Calculated properties

| Formula | Case | Theory | Length of the new Al-F bond in the product [Å] |
|---|---|---|---|
| bare α-Al2O3(1-102) | etch step *Al + *OH + HF(g) → *Al-F + H2O(g) (HF turning OH into H2O; once the site has reacted with 1 HF), 1.22 nm² cell | r2SCAN+rVV10 | 1.65 |